Formula  Symmetry  Method  V/N [Å³ per atom]
ordered Hf<sub>0.2</sub>Ti<sub>0.8</sub>N  #166  r2SCAN  10